Simulation summary

crystal & space group & case & theory & remark & maximum zone-center phonon frequency (no LO-TO splitting) [cm⁻¹] \\
\hline
Sn2SiGe2 & R3m & at 4 GPa & PET-OMat-S (machine-learned potential) & without LO-TO splitting & 378 \\